Calculated properties

Q: What does PBEsol+SOC give for CrAsS₄ (C2/m, no. 12) (initial space group C2/m, form 2) (remark: doubtful: it includes the strain energy of another functional's geometry)?
A: The energy relative to the C2/m (form 1) phase is -69.32 meV per atom.